Formula & Symmetry & Method & Remark & Relative area of the most exposed facet family in the Wulff construction [%] \\
\hline
As5SSc6 & C2/m, #12 & r²SCAN & 100% if the elements aren't told apart & 67 \\